crystal & symmetry & method & result \\
\hline
PbFCl-type SrBrF & - & DFT-r2SCAN & electron density of states mass 0.55 m_e; effective density of conduction states at 300 K 1e+19 per cm³; distance to the next conduction band 0.16 eV; hole mass 5.0 m_e; hole density of states mass 8.6 m_e; effective density of valence states at 300 K 6.3e+20 per cm³ \\
C₃₂H₁₆I₂N₈Sn & P1̄, No. 2 & r2SCAN+rVV10 & electron density of states mass 4.6 m_e; effective density of conduction states at 300 K 2.5e+20 per cm³; distance to the next conduction band 0.04 eV; hole mass 7.7 m_e; hole density of states mass 8.0 m_e; effective density of valence states at 300 K 5.7e+20 per cm³ \\
LiBaLaTeO₆ & F4̄3m, No. 216 & DFT-r2SCAN & electron density of states mass 11 m_e; effective density of conduction states at 300 K 9.2e+20 per cm³; distance to the next conduction band 0.01 eV; hole mass 2.1 m_e; hole density of states mass 7.2 m_e; effective density of valence states at 300 K 4.9e+20 per cm³ \\
K₃NaCe₃S₈ & R3̄m, No. 166 & r2SCAN+rVV10 & electron density of states mass 42 m_e; effective density of conduction states at 300 K 6.8e+21 per cm³; distance to the next conduction band 0.00 eV; hole mass 5.9 m_e; hole density of states mass 8.5 m_e; effective density of valence states at 300 K 6.2e+20 per cm³ \\
NaBa₂AcSe₄ & P2/m, No. 10 & r2SCAN+rVV10 & electron density of states mass 0.64 m_e; effective density of conduction states at 300 K 1.3e+19 per cm³; distance to the next conduction band 1.52 eV; hole mass 1.4 m_e; hole density of states mass 3.0 m_e; effective density of valence states at 300 K 1.3e+20 per cm³ \\
K₂MnNb₆Cl₁₈ & R3̄, No. 148 & r2SCAN+U & electron density of states mass 16 m_e; effective density of conduction states at 300 K 1.5e+21 per cm³; distance to the next conduction band of its spin 0.01 eV; distance to the conduction bottom of the other spin 0.00 eV; hole mass 9.3 m_e; hole density of states mass 5.5 m_e \\
AlAsO₄ & I4̄, No. 82 & DFT-r2SCAN & electron density of states mass 0.56 m_e; effective density of conduction states at 300 K 1.1e+19 per cm³; distance to the next conduction band 3.84 eV; hole mass 16 m_e; hole density of states mass 28 m_e; effective density of valence states at 300 K 3.6e+21 per cm³ \\
Ba2AlTaS6 & R-3m & DFT-r2SCAN & electron density of states mass 0.45 m_e; effective density of conduction states at 300 K 7.6e+18 per cm³; distance to the next conduction band 0.41 eV; hole mass 0.68 m_e; hole density of states mass 0.69 m_e; effective density of valence states at 300 K 1.4e+19 per cm³ \\